Computed values

| formula | space group | system | method | relative change in the (0001) interplanar spacing [%] |
|---|---|---|---|---|
| Pd₃SeS₅ | R3 | +1% biaxial strain in the (0001) plane | r²SCAN+D3(BJ) | -1.740 |